Computed values

[r2SCAN meta-GGA] WMn4Al3 (P4/mmm, tetragonal): electrons per atom (filled shells, W 5d) = 4.9, band centre from the Fermi level (filled shells, W 5d) = -3.40 eV, electrons per atom (filled shells, Mn 3d) = 6.0, band centre from the Fermi level (filled shells, Mn 3d) = -2.19 eV, electrons per atom (filled shells, Al 3p) = 2.4, band centre from the Fermi level (filled shells, Al 3p) = -3.86 eV
[r2SCAN meta-GGA] Zr3ZnN (Pm-3m, cubic): mean Bader charge (Zr) = 1.18 e, mean Bader charge (Zn) = -1.41 e, mean Bader charge (N) = -2.13 e
[r2SCAN meta-GGA] Y3Ag4Al2 (C2/m, monoclinic): states at the Fermi level = 0.58 per eV per atom
[r2SCAN meta-GGA] Zn2InSn2 (P4/mbm, tetragonal): unscreened plasma energy of free electrons = 7.53 eV, least unscreened plasma energy over polarisations = 7.33 eV, lowest plasmon = 12.64 eV, plasmonic quality −ε1/ε2 at 633 nm = 2.0, sunlight absorbed by an opaque piece = 11 %, daylight through a 10 nm film = 11 %
[r2SCAN meta-GGA] Y3Mg3AgAl2 (P-62m, hexagonal): states at the Fermi level = 0.42 per eV per atom
[r2SCAN meta-GGA] La12ZrIn3 (P4/mmm, tetragonal): shear modulus = 19.7 GPa, Young's modulus = 49.9 GPa, Poisson ratio = 0.27, density = 6.65 g/cm³, hydrostatic bulk modulus = 35.7 GPa, universal anisotropy index = 0.26
[r2SCAN meta-GGA] La2NiGa8 (P4/mmm): interband ε2 (3 eV) = 12, interband ε2 (5 eV) = 7.2
[r2SCAN+rVV10] Ba5Bi2OS (P4/mmm, tetragonal): shear modulus = 22.2 GPa, Young's modulus = 55.6 GPa, Poisson ratio = 0.25, density = 5.77 g/cm³, hydrostatic bulk modulus = 37.4 GPa, universal anisotropy index = 0.10
[r2SCAN meta-GGA] Y2AuSn2 (C2/m): volume = 25.0 Å³ per atom
[r2SCAN meta-GGA] BaMg11Al (C2/m, monoclinic): reflectance (450 nm) = 81 %, reflectance (550 nm) = 81 %, reflectance (633 nm) = 81 %, reflectance (650 nm) = 80 %
[r2SCAN+rVV10] Ca6PN2I3 (C2/m, monoclinic): electron mass (at 18° from a) = 0.55 m_e, electron mass (at 18° from the normal to the ab plane) = 0.63 m_e, electron mass (along b) = 0.64 m_e
[r2SCAN+U] Sr2NiWO6 (I4/m): energy above hull = 0.0 meV/atom, density = 6.94 g/cm³ [observed: Sr2NiWO6 (tetragonal double perovskite, I4/m): density 6.97 g/cm³ (powder, nanostructure, 292 K, X-ray density, nanocrystalline, 49 nm crystallites, XRD Rietveld refinement)]
[r2SCAN+rVV10] UHTeI (R3m, rhombohedral): sizes of spin moments (with spin-orbit coupling, U) = 1.67 μB, sizes of spin moments (with spin-orbit coupling, Te) = 0.14 μB
[r2SCAN meta-GGA] AuCu3-type YTl3 (Pm-3m, cubic): reflectance (450 nm) = 65 %, reflectance (550 nm) = 72 %, reflectance (633 nm) = 75 %, reflectance (650 nm) = 75 %
[r2SCAN meta-GGA] La2RhZn5 (Cmcm): plasma frequency = 3.06 eV, rms Fermi velocity = 3.38 ×10⁵ m/s, resistivity times mean free path = 19.6 ×10⁻¹⁶ Ω m², lowest plasma frequency = 2.29 eV, highest plasma frequency = 3.60 eV, resistivity times mean free path along best axis = 15.5 ×10⁻¹⁶ Ω m²
[r2SCAN+rVV10] Cs2HfSeS2 (Cmcm, orthorhombic): energy above hull = 0.0 meV/atom, cohesive energy = 4.60 eV/atom, density = 4.84 g/cm³, formation energy with spin-orbit coupling = -1.754 eV/atom
[r2SCAN shifted to the HSE06 gap] Pa(SO4)2F (P-3m1): refractive index at 589 nm (across c) = 2.03, refractive index at 589 nm (along c) = 1.90
[r2SCAN meta-GGA] PrPtGa (Pnma, orthorhombic): interband ε2 (0.5 eV) = 93, interband ε2 (0.75 eV) = 65, interband ε2 (1 eV) = 48, interband ε2 (1.25 eV) = 32, interband ε2 (1.5 eV) = 18, interband ε2 (2 eV) = 13
[r2SCAN+rVV10] C17H10F4N2 (P-1, triclinic): energy above hull = 308 meV/atom, cohesive energy = 5.34 eV/atom, density = 1.70 g/cm³
[r2SCAN meta-GGA] Pt2B (P21/c, monoclinic): mean Bader charge (Pt) = -0.21 e, mean Bader charge (B) = 0.42 e
[r2SCAN meta-GGA] Sc6AuIn5 (Cmmm, orthorhombic): elastic constant (C11) = 129 GPa, elastic constant (C12) = 30.1 GPa, elastic constant (C13) = 68.1 GPa, elastic constant (C22) = 129 GPa, elastic constant (C23) = 66.2 GPa, elastic constant (C33) = 109 GPa
[r2SCAN+rVV10] Rb3Ce2HoS6 (C2/m, monoclinic): electron density of states mass = 1.3 m_e, effective density of conduction states at 300 K = 3.5e+19 per cm³, distance to the next conduction band of its spin = 0.08 eV, distance to the conduction bottom of the other spin = 0.11 eV, hole density of states mass = 14 m_e, effective density of valence states at 300 K = 1.3e+21 per cm³
[r2SCAN+rVV10] CeSeCl (P21/c, monoclinic): mean Bader charge (Ce) = 1.91 e, mean Bader charge (Se) = -1.15 e, mean Bader charge (Cl) = -0.75 e
[HSE06 hybrid DFT] In3BiSe (P21/m, monoclinic): theoretical band gap = 0.00 eV